compound, space group, functional, theoretical direct band gap [eV]
LaAuOS, Cmme, HSE06, 1.686
ZrPt2S6, C2/m, rVV10, 1.050